Calculated properties

## Ba<sub>3</sub>YPtRuO<sub>9</sub> in C2/m, no. 12, T = 600 K
r2SCAN results
lattice thermal conductivity: 1.2 W/(m K)
isotopically pure lattice thermal conductivity: 1.2 W/(m K)
lattice thermal conductivity in 100 nm grains: 1.1 W/(m K)
lattice thermal diffusivity: 0.45 mm²/s
isochoric heat capacity: 2.64 MJ/(m³ K)
heat capacity weighted anharmonic linewidth percent of frequency: 5.2

## ScTaP in Pnma, at 600 K
r2SCAN results
remark: metallic, and in good metals electrons carry most of the heat; the lattice part leaves out scattering by electrons, so may be too high
lattice thermal conductivity (a): 6.8 W/(m K)
lattice thermal conductivity (b): 9.6 W/(m K)
lattice thermal conductivity (c): 6.6 W/(m K)